r2SCAN+rVV10 predicts that silver tetrathiophosphate (Pmn2$_{1}$) has a mass per unit volume of 4.80 g/cm^3, a decomposition energy (negative if stable) of -16 meV/atom and a cohesive energy per atom of 3.42 eV atom⁻¹. r²SCAN predicts that ordered Sc$_{0.5}$Ga$_{0.5}$N (Pna2$_{1}$) has a theoretical energy band gap of 3.6 eV. vdW-DF3-opt2 gives hafnium tritelluride (P2$_{1}$/m) a mass per unit volume of 8.16 g/cm^3, a decomposition energy (negative if stable) of -10 meV/atom and a DOS at the Fermi level of 0.33 per eV per atom. r²SCAN gives GaPd$_{3}$ (Pm$\bar{3}$m) a heat of formation of -0.4 eV atom⁻¹. r²SCAN predicts that C$_{3}$CaGa (P6$_{3}$/mmc) has a mass per unit volume of 3.49 g/cm^3, a decomposition energy (negative if stable) of -16 meV/atom, a cohesive energy per atom of 5.84 eV atom⁻¹ and a DOS at the Fermi level of 0.19 per eV per atom. r2SCAN+rVV10 predicts that ordered VI$_{2.5}$Br$_{0.5}$ (Pmmn) has a cell volume per atom of 34 Å^3/atom. r²SCAN gives Ba$_{6}$Ga$_{2}$O (P2$_{1}$/c) a cell volume per atom of 39 Å^3/atom. HSE gives CuHg2AlTe4 (I-42m) a theoretical energy band gap of 0.9 eV. revTPSS gives CRu$_{3}$Ta (Pm$\bar{3}$m) a cell volume per atom of 13 Å^3/atom. DD-r2SCANH with spin-orbit coupling gives MgMoO$_{6}$Se (P2$_{1}$2$_{1}$2) a DD-r2SCANH minimum direct gap minus fundamental gap of 0.05 eV. r²SCAN gives a (100)-oriented iridium sesquisulfide surface (Pbcn) a γ$_{surf}$ of 1.1 J m-2. r²SCAN gives a (10$\bar{1}$0)-oriented titanium monocarbide surface (P6$_{3}$/mmc) a γ$_{surf}$ of 2.0 J m-2. In the lab, TiC (Fm-3m) shows a mean surface energy of 1.19 J/m² (face). r²SCAN predicts that Be$_{6}$Cu$_{6}$Zn (I4/mmm) has a mass per unit volume of 6.48 g/cm^3, a decomposition energy (negative if stable) of 24 meV/atom, a cohesive energy per atom of 3.77 eV atom⁻¹ and a DOS at the Fermi level of 0.23 per eV per atom. r²SCAN gives TaW2Si6 (I4/mmm) a mass per unit volume of 9.62 g/cm^3, a decomposition energy (negative if stable) of 26 meV/atom, a cohesive energy per atom of 6.10 eV atom⁻¹ and a DOS at the Fermi level of 0.17 per eV per atom. r2SCAN+U predicts that bismuth titanate (R$\bar{3}$) has a heat of formation of -2.3 eV atom⁻¹. GGA-PBEsol gives Cr$_{2}$O$_{5}$Si (I4$_{1}$/amd) (compare: mixture) a PBEsol band gap of 1.44 eV. r2SCAN+rVV10 predicts that AsIn$_{3}$S$_{3}$ (Cm) has a phonon thermal conductivity κ$_{ph}$ in the direction where it is highest, from the Boltzmann equation with r2SCAN at 300 K of 3.80 W/m·K and a fraction of lattice thermal conductivity κ$_{L}$ retained in 50 nm grains at 300 K in r2SCAN with van der Waals interactions of 61 %. Boltzmann transport with scattering in proportion to the density of states (r2SCAN's bands fitted to HSE06's, with spin-orbit coupling) gives HfMoTe2Se2 (P-3m1) (temperature: 300, bands: hse06) an undoped Seebeck coefficient at 300 K (scattering rate proportional to the DOS) of -88 μV K⁻¹. r2SCAN+U gives Cs$_{2}$GeNiO$_{4}$ (Pca2$_{1}$) a bulk modulus B$_{0}$ of 63 GPa. r2SCAN+rVV10 gives As$_{2}$Hg$_{3}$S$_{6}$ (P$\bar{3}$) a magnetization M of 0.0 μB per atom. r2SCANh gives K$_{2}$Si$_{2}$TiZn (P$\bar{4}$m2) a cell volume per atom of 25 Å^3/atom. r²SCAN gives Gd2Mn2Ni6Cu9 (R-3m) a largest atom-resolved magnetic moment of 7.09 μ_B, a magnetization of 0.00 T, a magnitude of the spin polarisation of the Fermi-level density of states of 0.00 % and a FM stabilisation energy against the most favourable competing order of -81.2 meV per magnetic atom. r²SCAN gives O$_{4}$TeTi (Pna2$_{1}$) a cell volume per atom of 12 Å^3/atom. r2SCAN+U gives Cu$_{4}$Na$_{8}$O$_{16}$SnTi$_{3}$ (P$\bar{1}$) a heat of formation of -2.0 eV atom⁻¹.